Calculated properties

[HSE06 on r2SCAN geometries] AlAs (F-43m) with Zn on 6.25% of the Al sites (1.4×10²¹ cm⁻³), periodic array of neutral dopants, at the undoped r2SCAN lattice, no spin-orbit coupling (remark: not checked against measurements): Fermi level below the valence band edge (undoped host with as many holes in rigid bands) = 0.238 eV, density of states at the Fermi level (undoped host with as many holes in rigid bands) = 8.6e+21 per eV per cm³
[RPBE on r2SCAN geometries] Ni2Si (Pnma), vacancy-assisted rhenium migration, substitutional on the Ni site, paired with a Ni vacancy, b < a < c setting (remark: not checked against measurements; activation energies built on it missed their lab check): migration barrier (along [010]) = 1.67 eV, upper bound on the migration barrier (within the (100) plane) = 2.40 eV, upper bound on the migration barrier (in all three dimensions) = 2.63 eV, top of the highest hop in which the guest moves (above the lowest guest-vacancy pair) = 1.67 eV
[DFT-r2SCAN] zircon (ZrSiO4), hydrogen interstitial (H_i), charge -1, C2h symmetry, local vibrational mode: the highest of 2 (remark: rough, as the stretch pulls hard on its neighbours): harmonic wavenumber = 2148 cm-1, harmonic wavenumber (D in place of the defect's H) = 1543 cm-1
[harmonic transition-state theory on optB88-vdW//rev-vdW-DF2] reaction Al(C2H5)2(EtCp)* → Al(C2H5)2* + (EtCp)* on Al-terminated RuAl(100) (remark: the same calculation in rev-vdW-DF2 missed its lab check on barriers; an adsorbate's ring lies on the surface, and has nearly left its metal; no saddle, and the path may rise further): log10 of the forward rate constant in s⁻¹ (200 °C) = 12.0, log10 of the forward rate constant in s⁻¹ (300 °C) = 12.1, log10 of the forward rate constant in s⁻¹ (400 °C) = 12.2
[LDA on r2SCAN+rVV10 geometries] isolated slab with 8 metal-atom layers built from bulk ferroelectric Pca21 HfO2 in the (101) orientation, polar c axis, +1.5% in-plane biaxial strain, 1 OH⁻ on the P+ face and 1 H⁺ on the P− face per 37 Å² (remark: not checked against measurements; the bare film is only metastable): energy change from the bare film (per pair of charges put on the faces, taking up H2O, negative if favorable) = -3.079 eV
[ωB97M-V/SMD//B3LYP-D4] the aqueous cleavage of the Si-O bond of SiF3-OSi(NH2)3 (a cluster model of silicon oxynitride) by water (helped by H3PO4), 3 further explicit waters, etchant at 1 mol/L, an alternative to the lowest path found, associative path (remark: this method missed its lab check; rough, as a constrained structure stands in for a saddle): Gibbs energy barrier at 25 °C (largest rise from the reactants or any minimum reached first) = 44.8 kJ/mol
[DD-r2SCAN] zinc-blende ZnS (F-43m), missing sulfur atom (v_S), M_tot = 1 μ_B at q = -1, M_tot = 0 μ_B at q = -2: mass-weighted displacement ΔQ between the charge states (-1/-2) = 3.70 amu^½ Å, largest displacement of an atom between the charge states (-1/-2) = 0.21 Å
[RPBE on r2SCAN geometries] NiAl (Pm-3m), vacancy-assisted calcium migration, on the Al sublattice, in a pair with one Al vacancy (remark: not checked against measurements; activation energies built on it missed their lab check): migration barrier (in all three dimensions) = 2.08 eV, top of the highest hop in which the guest moves (above the lowest guest-vacancy pair) = 2.08 eV
[DFT-r2SCAN] amorphous In-Ga-Zn oxide (In:Ga:Zn = 1:4:1), Ga atom (bonded to 4 O; 3.76 Å from the defect) at interstitial H (charge -1; as a hydroxyl; nearest metals Ga at 2.4 Å, Zn at 2.5 Å, Ga at 2.8 Å, In at 2.8 Å and Zn at 3.0 Å) (remark: not checked against measurements; a learned potential made the glass; metals trap two of the electrons, and in HSE06 such forms are almost never as stable as charge +1; without the cell's charged background, about 0.2 eV higher per unit of positive charge; with the core hole its sign may differ): initial-state Ga 1s binding-energy shift (relative to its element's mean in the defect-free film) = 0.06 eV, initial-state Ga 1s binding-energy shift (relative to the same atom without the defect) = 0.10 eV
[HSE06-D3//r2SCAN+rVV10] SF6/hydroxylated wz-ZnO(0001) with a bridging OH coverage of 5.6 nm⁻², adsorbed as the whole molecule, 0.92 per square nanometre (remark: not checked against measurements; the slab has an unscreened polarization field): adsorption energy (negative if bound) = -0.28 eV
[DFT-r2SCAN] CdTe:N (F-43m, N_N = 2.3×10²⁰ cm⁻³, 1.56% of Te sites), non-SOC calculation, ordered array of charge-neutral dopants, undoped r2SCAN+rVV10 cell parameters (remark: not checked against measurements): shift on doping of the lowest level into which the conduction band edge splits = -0.123 eV, spectral weight of the lowest level into which the conduction band edge splits = 89 %, shift on doping of the second-lowest level into which the conduction band edge splits = 0.700 eV, spectral weight of the second-lowest level into which the conduction band edge splits = 9 %
[HSE06 on r2SCAN geometries] amorphous In-Ga-Zn oxide (In:Ga:Zn = 1:1:4), In atom (bonded to 5 O; 3.18 Å from the defect) at interstitial H (charge +1; as a hydroxyl; nearest metals Zn at 2.4 Å, Zn at 2.5 Å, Zn at 2.5 Å, Zn at 2.7 Å and In at 3.2 Å) (remark: such values missed their lab check, which had only other elements; a learned potential made the glass): quadrupole coupling C_Q of ¹¹⁵In = 268 MHz
[DFT-r2SCAN] amorphous In-Ga-Zn oxide (In:Ga:Zn = 1:3:6), O atom (bonded to 1 Ga and 3 Zn; 3.08 Å from the defect) at interstitial H (charge -1; as a hydroxyl; nearest metals Ga at 2.3 Å, Zn at 2.3 Å, Zn at 2.6 Å, Zn at 2.7 Å and Zn at 2.8 Å) (remark: such values missed their lab check; a learned potential made the glass; metals trap two of the electrons, and in HSE06 such forms are almost never as stable as charge +1): quadrupole coupling C_Q of ¹⁷O = -4.21 MHz, field-gradient asymmetry η = 0.72
[r2SCAN+rVV10] zinc blende ZnO co-doped with 16.7% Li and 16.7% Y on the cation sites, σ = 0, single SQS configuration, Zn32Li8Y8O48: effective coordination number of O = 3.9, mean bond length of O = 1.997 Å
[DFT-PBEsol] hydroxylated hexagonal La2O3(0001), with 10.0 OH per nm², band of the O-H stretch of hydrogen-bonded OH bonded to three La (one mode per cell) at the reacting site after the step O-H* + O-HfCl3* → (O)2HfCl2* + HCl (earlier: HfCl4 binds at O-H and loses Cl as HCl), 1.2 nm² cell (remark: one of several forms of this termination; the product may have lower forms): mean length of the stretching bonds = 0.997 Å
[r2SCAN+rVV10] wurtzite AlN with Sr on 25% of the cation sites and Hf on 25% of the cation sites, stress-free, one quasi-random Al24Sr12Hf12N48 cell, uniform polarization reversal through the layered hexagonal structure (remark: not checked against measurements): switching barrier = 186.7 meV per formula unit, energy of the reversed state relative to the start, with the dopants left in place = -4.2 meV per formula unit, spontaneous polarization (half the charge switched along c) = 97.4 μC/cm²